DFT results

Sn3Bi12S19Cl2 [Cm], close pair by MACE-MPA-0 (machine-learned potential) (remark: doubtful: it includes the strain energy of another functional's geometry) -> pair interaction energy (negative = attractive) -0.057 eV
Mg7CdGe4O16 [#35], short dopant–dopant distance by r2SCAN meta-GGA -> pair interaction energy (negative = attractive) -0.095 eV
Ga3B15P16O2 [#8], middle dopant pair by PET-OMat-S (machine-learned potential) (remark: doubtful: the cells may differ in a second way, such as a distortion that only some of them made, so their differences needn't come from the stated change) -> pair interaction energy (negative = attractive) -4.793 eV
strontium hafnium silicide SrHf14Si9 [#12], middle dopant pair by SCAN+rVV10 (remark: doubtful: it includes the strain energy of another functional's geometry) -> pair interaction energy (negative = attractive) 0.052 eV
Rb6Zr3S2F16 [#1], middle dopant pair by OFR2 (remark: doubtful: it includes the strain energy of another functional's geometry) -> pair interaction energy (negative = attractive) -2.842 eV
Be3Cd12As2Se13 [#1], short dopant–dopant distance by MACE-MPA-0+D3(BJ) (machine-learned potential) -> pair interaction energy (negative = attractive) 0.267 eV
Cs4In2SeCl9 [#8], short dopant–dopant distance by AM05 (remark: doubtful: it includes the strain energy of another functional's geometry) -> pair interaction energy (negative = attractive) -2.397 eV
Sr6Au9Ag3Al10Cd2 [#3], short dopant–dopant distance by r2SCAN meta-GGA (remark: doubtful) -> pair interaction energy (negative = attractive) 0.079 eV
Zr10Mo10B2C13 [#1], dopants on mutually distant sites by DFT-LDA (remark: doubtful: it includes the strain energy of another functional's geometry) -> pair interaction energy (negative = attractive) 0.320 eV
In7GaGeP7 [P1], far pair by r2SCAN meta-GGA -> pair interaction energy (negative = attractive) 0.032 eV
Ca2Rh2In7Sn intermetallic [#1], short dopant–dopant distance by DFT (PBEsol) (remark: doubtful) -> pair interaction energy (negative = attractive) 0.215 eV
cadmium aluminum zinc oxide Cd9Al2Zn13O24 [#157], middle dopant pair by PET-OMat-S (machine-learned potential) (remark: doubtful: the cells may differ in a second way, such as a distortion that only some of them made, so their differences needn't come from the stated change) -> pair interaction energy (negative = attractive) 0.671 eV
Ti6O11Cl [#8], short dopant–dopant distance by PET-OMat-S (machine-learned potential) (remark: doubtful: the cell, or its vacuum, may be too small for this result) -> pair interaction energy (negative = attractive) 0.525 eV
Cu4Zn2Si2TeSe7 [#1], short dopant–dopant distance by DFT (PBEsol) (remark: doubtful: the reference from which the result counts may be unsound) -> pair interaction energy (negative = attractive) 0.123 eV
Pb4Sn4Se2SbTe5 [Cm], far pair by DFT (PBEsol) -> pair interaction energy (negative = attractive) 0.196 eV
Cu4Zn2Sn2SeS7 [Cm], middle pair by DFT (PBEsol) (remark: doubtful: the reference from which the result counts may be unsound) -> pair interaction energy (negative = attractive) -0.006 eV
ZrSc7Pt4Zn2 intermetallic [#166], dopants on mutually distant sites by HSE06 hybrid DFT (remark: doubtful: it includes the strain energy of another functional's geometry) -> pair interaction energy (negative = attractive) -0.032 eV
Ga2Al4P5Se [Cm], close pair by WC (remark: doubtful: it includes the strain energy of another functional's geometry) -> pair interaction energy (negative = attractive) 0.157 eV
Ca2Au4SO7 [P1], close pair by SevenNet-0 (machine-learned potential) -> pair interaction energy (negative = attractive) -0.330 eV
Sc15Mo3N16F2 [#5], middle dopant pair by DFT-LDA (remark: doubtful: it includes the strain energy of another functional's geometry) -> pair interaction energy (negative = attractive) 0.771 eV
Mg4FePt5Pd4 [Cc], far pair by EAM (force field) (remark: doubtful: it relaxed to a cell whose proportions differ from the given one's by over 8%) -> pair interaction energy (negative = attractive) 0.034 eV
niobium aluminum boride Nb7AlB6 [#2], dopants on mutually distant sites by r²SCAN+D3(BJ) (remark: doubtful: it includes the strain energy of another functional's geometry) -> pair interaction energy (negative = attractive) -0.285 eV
W8Ge2GaSi13 [Imm2], far pair by HSE06 hybrid DFT (remark: doubtful: it includes the strain energy of another functional's geometry) -> pair interaction energy (negative = attractive) 0.320 eV
Pt6Te7I [#8], short dopant–dopant distance by HSE06 hybrid DFT (remark: doubtful: it includes the strain energy of another functional's geometry) -> pair interaction energy (negative = attractive) -0.199 eV
Zr6Ni2Si5Ge [P1], close pair by HSE12s (remark: doubtful: it includes the strain energy of another functional's geometry) -> pair interaction energy (negative = attractive) -0.006 eV
In6Al5GeP10Sb2 [#8], short dopant–dopant distance by PET-MAD-S 1.6 (machine-learned potential) -> pair interaction energy (negative = attractive) 0.160 eV
K3Na3Pt3SbTe5 [#8], short dopant–dopant distance by r2SCAN meta-GGA (remark: doubtful: the reference from which the result counts may be unsound) -> pair interaction energy (negative = attractive) -0.136 eV
In3Si3PTe8 [#12], dopants on mutually distant sites by HSE06+D3(BJ) (remark: doubtful: it includes the strain energy of another functional's geometry) -> pair interaction energy (negative = attractive) -0.164 eV
Ag4Te11SI4 [#1], dopants on mutually distant sites by SOGGA (remark: doubtful: it includes the strain energy of another functional's geometry) -> pair interaction energy (negative = attractive) -0.061 eV
titanium ruthenium silicide Ti6RuSi11 [#1], dopants on mutually distant sites by HSE06 hybrid DFT (remark: doubtful: it includes the strain energy of another functional's geometry) -> pair interaction energy (negative = attractive) -0.247 eV
Mn2ZnGa9 intermetallic [#8], short dopant–dopant distance by HSE06 hybrid DFT (remark: doubtful: it includes the strain energy of another functional's geometry) -> pair interaction energy (negative = attractive) -0.011 eV
magnesium palladium gold phosphide Mg4Pd9AuP4 [#8], short dopant–dopant distance by optPBE-vdW (remark: doubtful: it includes the strain energy of another functional's geometry) -> pair interaction energy (negative = attractive) 0.713 eV